With HSE06 at r2SCAN's lattice, we obtain for substitutional C on the O site next to substitutional Sr on the Zr site in monoclinic ZrO₂ [P2₁/c] (charge -2, at a 4-fold site of O, C1 symmetry, local vibrational mode: the only one, an asymmetric Zr-C-Zr stretch) (remark: its lab check passed, but had no case like this; the structure may be metastable in r2SCAN) a harmonic wavenumber ν̃ of 881 1/cm.
With rev-vdW-DF2, we obtain for the band of the Hf-O stretch of O bonded to Hf and two La (one mode per cell) at the reacting site after the step HfCl4 → HfCl3* + Cl* on adsorbate-free hexagonal La₂O₃(0001) (simulation cell of 1.2 nm²) (remark: such values missed their lab check in r2SCAN+rVV10; other bonds also changed, which the equation doesn't show; the product may have lower forms) a band position (harmonic approximation) of 670 1/cm.
With r2SCAN+rVV10, we obtain for the band of the Si-O stretch of OH bonded to Si (mixed with the bend of OH bonded to Si; motion of the slab's own bonds; the higher in wavenumber of 2 such; 2 modes per cell) at the reacting site before the step O-H* + Hf(MeCp)2Me(OMe) → O-Hf(MeCp)2Me* + MeOH on SiO₂(101) (α-cristobalite, 4.9 single silanols/nm²) (simulation cell of 1.6 nm²) (remark: such values missed their lab check in r2SCAN+rVV10) a harmonic vibrational frequency (intensity-weighted average) of 954 1/cm.
With rev-vdW-DF2, we obtain for the band of the skeletal bend at C bonded to three C and Pt (mixed with the skeletal bend at Ir bonded to C and 9 Ir; skeletal bend at CH bonded to two C, Ir and Pt; the highest in wavenumber of 3 such; one mode per cell) at the reacting site after the step Pt(MeCp)Me3 → C9H15Pt* + H* (Pt(MeCp)Me3 dissociates at a C-H bond of the ring's methyl) on bare iridium (111) substrate (simulation cell of 1.0 nm²) (remark: such values missed their lab check in r2SCAN+rVV10; the product may have lower forms) a band position (harmonic approximation) of 628 1/cm.
With rev-vdW-DF2, we obtain for the band of the antisymmetric deformation of GeH3 bonded to Si (2 modes per cell) at the reacting site after the step GeH4(g) → GeH3* + H* (at the two atoms of one dimer (bare Si and bare Sn)) on clean Si(001)-2×1 (2.4 nm² cell) (remark: the product may have lower forms) a harmonic vibrational frequency (intensity-weighted average) of 844 1/cm.
With HSE06 at r2SCAN's lattice, we obtain for substitutional B on the Mg site next to substitutional Ti on the Mg site in MgO [Fm3̄m] (charge +3, Cs symmetry, local vibrational mode: the 3rd highest of 4, mostly of atoms other than the defect's B) (remark: its lab check passed, but had no case like this) a harmonic wavenumber ν̃ of 881 1/cm.
With rev-vdW-DF2, we obtain for the band of the W-O stretch of OH bonded to Ga and W (one mode per cell) at the reacting site after the step O-WF5* + H2O → O-WF4(OH)* + HF (earlier: WF6 binds at O-H and loses F as HF) on amorphous InGaZnO4 with 6.9 OH per nm² (1.2 nm² cell) (remark: such values missed their lab check in r2SCAN+rVV10; one small patch, and a learned potential made the glass; the product may have lower forms) a band position (harmonic approximation) of 399 1/cm.
Calculations on the band of the antisymmetric N-H stretch of weakly hydrogen-bonded NH2 bonded to Si (2 modes per cell) at the reacting site after the step Ru(dmbd)(CO)3 → Ru(dmbd)(CO)2* + CO (dmbd = 2,3-dimethylbutadiene) on β-Si3N4(0001) with 6.0 NH2 and 6.0 NH per nm² (1.5 nm² cell) with rev-vdW-DF2 (remark: such values missed their lab check in r2SCAN+rVV10; the product may have lower forms) yield a harmonic vibrational frequency (intensity-weighted average) of 3517 1/cm.
Calculations on substitutional Zr on the Y site next to H in an interstitial position in cubic Y₂O₃ (charge 0, C1 symmetry, local vibrational mode: the 2nd highest of 3) with HSE06 at r2SCAN's lattice yield a harmonic wavenumber ν̃ of 1109 1/cm.
Calculations on the band of the bend of CH bonded to two C and Pt (the 7th highest in wavenumber of 7 such; 2 modes per cell) at the reacting site after the step Pt(MeCp)Me3 → Pt(MeCp)Me2* + Me* on Ru(0001), with a quarter layer of O in hcp hollows (2×2) (simulation cell of 1.0 nm²) with r2SCAN+rVV10 (remark: such values missed their lab check in r2SCAN+rVV10; the product may have lower forms) yield a harmonic vibrational frequency (intensity-weighted average) of 795 1/cm and a harmonic wavenumber with deuterium substituted for hydrogen of 610 1/cm.
Calculations on C on Al's site next to Cl on O's site in α-Al2O3 [R-3c] (charge 0, C1 symmetry, local vibrational mode: the 2nd highest of 2, an asymmetric O-C-O stretch) with PBEsol at r2SCAN's lattice (remark: its lab check passed, but had no case like this) yield a harmonic wavenumber ν̃ of 953 1/cm.
Calculations on the band of the bend of OH bonded to three Mo (the lower in wavenumber of 2 such; one mode per cell) at the reacting site after the step H2O → OH* + H* (H2O dissociates at a bond to H) on bare Mo(110) (1.1 nm² cell) with r2SCAN+rVV10 (remark: such values missed their lab check in r2SCAN+rVV10; the product may have lower forms) yield a band position (harmonic approximation) of 560 1/cm and a harmonic wavenumber with deuterium substituted for hydrogen of 433 1/cm.
With rev-vdW-DF2, we obtain for the band of the rock of CH3 bonded to Si (the 3rd highest in wavenumber of 3 such; one mode per cell) at the reacting site after the step SiMe3(NMe2) → SiMe3* + NMe2* on bare GaN(10-10) (1.0 nm² cell) (remark: the product may have lower forms) a band position (harmonic approximation) of 641 1/cm.
With PBEsol at r2SCAN's lattice, we obtain for substitutional N on the P site next to substitutional Si on the In site in cubic InP [F4̄3m] (charge +1, C3v symmetry, local vibrational mode: the 3rd highest of 6) (remark: may lie within the host's longitudinal optical band) a harmonic mode frequency ω (64-site supercell, Brillouin zone sampled at one point) of 341 1/cm.